DFT results

a mean-field microkinetic model on rev-vdW-DF2 (worse than guessing on published processes) predicts that thermal ALD of PtSi on Si-terminated PtSi(011) (axes b < a < c) from Pt(acac)2, then SiH4, then H2 (doses: 10 Pa for 2 s then 100 Pa for 10 s then 100 Pa for 10 s, with 5 s purges, acac: acetylacetonate) (remark: this model missed its lab check; the model has no sink for the precursor's carbon, so any that stays limits growth; saturation is unsure, as dense layers rebuild the surface; self-limited growth, with solid SiO2 favoured) has a net Pt growth per cycle (300 °C) of 0.17 atoms/nm², a net Si growth per cycle (300 °C) of 0.17 atoms/nm², a net Pt growth per cycle (400 °C) of 0.69 atoms/nm² and a net Si growth per cycle (400 °C) of 0.69 atoms/nm².